Calculated properties

Q: What does rev-vdW-DF2//r2SCAN+rVV10 give for the reaction SiH3(g) + H* → SiH4(g) (abstraction by a radical) at a surface Si atom on (2×1) phase of H-covered Si(001) (slab model with a 2.36 nm² lateral cell) (remark: r2SCAN+rVV10 missed its lab check on barriers; a barrierless path may exist)?
A: The activation barrier from the adsorbed state is 0.02 eV, the transition state energy with respect to the isolated reactants is -0.20 eV, the ΔE‡_rev (adsorbed products) is 0.56 eV and the overall barrier height, largest energy difference between any state and a later, higher one, counting desorption is 0.23 eV.

Q: What does r2SCAN+rVV10 give for the reaction Mo(C6H6)2 → Mo(C6H6)* + C6H6 on amorphous SiO2 with 4.1 OH per nm² (1.45 nm² cell) (remark: this method missed its lab check on barriers; a lower path may exist; one patch of a glass that a learned potential made; the products lie above the transition state; the slab has a lower form)?
A: The E_a from the adsorbed state is 1.69 eV.